DFT results

At the r2SCAN meta-GGA level, KTiS2 [R-3m] shows a mean Bader basin volume (K) of 19.5 Å³, a mean Bader basin volume (Ti) of 9.9 Å³ and a mean Bader basin volume (S) of 27.2 Å³. At the r2SCAN meta-GGA level, Y5Sc2 [C2/c, No. 15] shows a mean Bader basin volume (Y) of 30.2 Å³ and a mean Bader basin volume (Sc) of 33.5 Å³. At the r2SCAN+rVV10 level, In2AsP [I-42d, No. 122] shows a mean Bader basin volume (In) of 22.4 Å³, a mean Bader basin volume (As) of 32.4 Å³ and a mean Bader basin volume (P) of 29.9 Å³. According to r2SCAN+rVV10, C16H6O10Ti2 [I4_122, No. 98] has a mean Bader basin volume (Ti) of 7.0 Å³, a mean Bader basin volume (H) of 6.3 Å³, a mean Bader basin volume (C) of 9.4 Å³ and a mean Bader basin volume (O) of 15.9 Å³. At the r2SCAN+rVV10 level, Pb2OICl [Cmme] shows a mean Bader basin volume (Pb) of 24.5 Å³, a mean Bader basin volume (O) of 14.5 Å³, a mean Bader basin volume (I) of 45.5 Å³ and a mean Bader basin volume (Cl) of 25.6 Å³. According to r2SCAN meta-GGA, YCuSnSeS2 [Cmcm, No. 63] has a mean Bader basin volume (Y) of 14.5 Å³, a mean Bader basin volume (Cu) of 13.3 Å³, a mean Bader basin volume (Sn) of 22.8 Å³, a mean Bader basin volume (Se) of 28.9 Å³ and a mean Bader basin volume (S) of 27.6 Å³. At the r2SCAN meta-GGA level, Ca16PdAl12 [Cm, No. 8] shows a mean Bader basin volume (Ca) of 19.2 Å³, a mean Bader basin volume (Pd) of 43.2 Å³ and a mean Bader basin volume (Al) of 36.5 Å³. According to r2SCAN meta-GGA, Cu3Ga7Se12 [Cm, No. 8] has a mean Bader basin volume (Cu) of 15.1 Å³, a mean Bader basin volume (Ga) of 15.0 Å³ and a mean Bader basin volume (Se) of 30.6 Å³.